HSE predicts that Ti substituting for Cu in ilmenite-type CuVO3 (space group R-3) (1 in 8) (remark: doubtful: the cells may be in different spin or electronic states, so their differences needn't come from the stated change) has a calculated widest gap near the Fermi level of 1.137 eV and a calculated gap between filled and empty levels of 1.137 eV.